Simulation summary

Al1 In26 P27 (space group F4̄3m, cubic) by r²SCAN+rVV10 => calculated density 4.68 g cm⁻³, formation energy with respect to competing phases 2 meV/atom, E_coh per atom 3.48 eV per atom
Ca7Sc16SnSe32 (space group C2/m) by HSEsol => calculated density 4.36 g cm⁻³, formation energy with respect to competing phases 14 meV/atom
K2FeC4O4 (space group Fddd) by r²SCAN => calculated density 2.23 g cm⁻³, formation energy with respect to competing phases 335 meV/atom, E_coh per atom 5.34 eV per atom
Bi8 Cr1 Ga15 P8 (space group C2, monoclinic) by r²SCAN+rVV10 => calculated density 6.27 g cm⁻³, formation energy with respect to competing phases 109 meV/atom, E_coh per atom 3.23 eV per atom, density of states at the Fermi energy 0.05 per eV per atom
Ge2 W1 (space group Pnma, orthorhombic) by r²SCAN => calculated density 11.57 g cm⁻³, formation energy with respect to competing phases 71 meV/atom, E_coh per atom 5.17 eV per atom, density of states at the Fermi energy 0.11 per eV per atom [measured: Ge2 W1 (MoSi2 type, I4/mmm): density 12.1 g/cm³ (X-ray density, Ge-rich limit of homogeneity range, X-ray powder diffraction)]
SrCu2Ga (space group R-3m) by r²SCAN => calculated density 5.70 g cm⁻³, formation energy with respect to competing phases -19 meV/atom, E_coh per atom 3.38 eV per atom, density of states at the Fermi energy 0.45 per eV per atom
Nb2 Ni1 Si2 (space group C2/m, monoclinic) by r²SCAN => calculated density 7.04 g cm⁻³, formation energy with respect to competing phases 25 meV/atom, E_coh per atom 6.11 eV per atom, density of states at the Fermi energy 0.17 per eV per atom
Al2 O7 Rb2 Sb2 (space group P3̄m1, trigonal) by r²SCAN+rVV10 => calculated density 4.19 g cm⁻³, formation energy with respect to competing phases -39 meV/atom, E_coh per atom 5.03 eV per atom
Ag2 Al2 S3 Te1 (space group C2, monoclinic) by r²SCAN => calculated density 4.39 g cm⁻³, formation energy with respect to competing phases 49 meV/atom, E_coh per atom 3.77 eV per atom
La1 Si1 (space group Cmcm, orthorhombic) by r²SCAN => calculated density 5.37 g cm⁻³, formation energy with respect to competing phases -33 meV/atom, E_coh per atom 5.11 eV per atom, density of states at the Fermi energy 0.70 per eV per atom [measured: La1 Si1 (Pnma): density 5.43 g/cm³ (X-ray)]
Lu2Cu3Ga (space group Cm), no spin by r²SCAN => calculated density 9.85 g cm⁻³, E_coh per atom 4.26 eV per atom, density of states at the Fermi energy 0.506 per eV per atom
Ca3 Li2 P4 Zn2 (space group P3̄m1, trigonal) by r²SCAN+rVV10 => calculated density 3.10 g cm⁻³, formation energy with respect to competing phases 28 meV/atom, E_coh per atom 3.51 eV per atom
Au2 Ga1 Mg1 (space group P6₃/mmc, hexagonal) by r²SCAN+rVV10 => calculated density 11.35 g cm⁻³, formation energy with respect to competing phases -20 meV/atom, E_coh per atom 3.54 eV per atom, density of states at the Fermi energy 0.21 per eV per atom
Pd8 Rh1 Se15 (space group P1, triclinic) by r²SCAN+rVV10 => calculated density 7.54 g cm⁻³, formation energy with respect to competing phases 129 meV/atom, E_coh per atom 3.65 eV per atom, density of states at the Fermi energy 0.49 per eV per atom
Mn2 Pd3 (space group Cmmm, orthorhombic) by r²SCAN => calculated density 9.63 g cm⁻³, formation energy with respect to competing phases 13 meV/atom, E_coh per atom 4.24 eV per atom, density of states at the Fermi energy 0.34 per eV per atom
Li1 O3 Sc2 (space group Cmmm, orthorhombic) by r²SCAN => calculated density 3.94 g cm⁻³, formation energy with respect to competing phases 26 meV/atom, E_coh per atom 6.24 eV per atom, density of states at the Fermi energy 0.21 per eV per atom